First-principles data

HgBe7Te8 (space group P1) | r²SCAN | total magnetic moment per atom 0.00 μB/atom
InSnTe₃ (space group No. 160) | r²SCAN | total magnetic moment per atom 0.00 μB/atom